Crystal & Symmetry & Functional & Result \\
\hline
Ir3Te8 & R-3 & r2SCAN meta-GGA & formation energy per atom -0.29 eV atom⁻¹ \\
triclinic Ca3 O13 Sr2 V3 & P1, no. 1 & r²SCAN+rVV10 & calculated energy band gap 2.53 eV \\